First-principles data

When Sc6S5 (space group C2/m) is calculated with HSEsol+SOC, the density of states N(E) averaged over approximately E_F ± 0.4 eV is 0.384 states/eV per atom.